SCAN gives Sn in P63/mmc (remark: doubtful) a DOS near E$_{F}$ (about ±0.2 eV) of 0.049 states/eV per atom.

GGA-PBEsol gives CsCl-type BeNi a DOS near E$_{F}$ (about ±0.2 eV) of 0.469 states/eV per atom and a mean carrier speed at the Fermi energy of 4.322 10⁵ m/s.